Calculated properties

Crystal, Symmetry, Case, Functional, Remark, Result
BiLi₆RbO₆, "R3̄m, No. 166", "neutral Li vacancy defect (Vac_Li), supercell size: 28 atoms, reference: pure elements", PBE, -, defect formation enthalpy ΔHf 4.21 eV
Al₂GaN₃, "Cmc2₁, No. 36", "neutral Al-on-Ga antisite defect (Al_Ga), supercell size: 24 atoms, reference: pure elements", PBE+D3(BJ), doubtful: it includes the strain energy of another functional's geometry, defect formation enthalpy ΔHf -1.89 eV
NbNiSi, F-43m, "(110) surface, 8.0 Å film", PET-OMat-S (machine-learned potential), -, γ_surf 1.82 J m-2
Gd₃LaO₆, "Pm, No. 6", "As substitutional on O (As_O) (site 1 of 6), 1 in every 18 substituted", PBE, -, lattice parameter a 6.262 Å; cell length b 3.787 Å; length of lattice vector c 6.729 Å; mean dopant-site bond length (CN = 12) 3.043 Å; volume change per atom 6.267 %
Ti₄C₃, "R3̄m, No. 166", -, PBE, -, lattice parameter a 3.544 Å; length of lattice vector c 24.53 Å
ZrSnSe4, C2/m, "sheet, 4 layers", PBE+D3(BJ), -, ⟨dNN⟩ 2.700 Å; thickness d from the bottommost to the topmost atom 21.25 Å; average interlayer spacing 6.013 Å
MoNbS₄, "Pmma, No. 51", "isolated sheet, thickness of 2 layers", PBE+D3(BJ), -, vacuum work function 6.00 eV
manganese(II) metaphosphate (MnP₂O₆), "P3̄1m, No. 162", -, PBEsol, doubtful, average electron effective mass 2.08 mₑ
zinc oxide (ZnO), -, "neutral interstitial Li (Liᵢ), Zn-rich limit, 36-atom supercell", PET-OMat-S+D3(BJ) (machine-learned potential), -, defect formation enthalpy ΔHf -0.21 eV
Li2TaSbO6, R-3, "neutral Ta vacancy, 40-atom cell", SCAN, -, total magnetic moment per cell 5 μB; maximum local spin moment 0.571 μB
SnSi₂(112̄0) surface, "P3m1, No. 156", 8.2 Å film with H-terminated surfaces, HSE06@PBE, -, electron affinity (EA) 3.21 eV
Zn₂SeS, "P3m1, No. 156", -, PBE0+D3(BJ)-ATM, -, calculated band gap 3.29 eV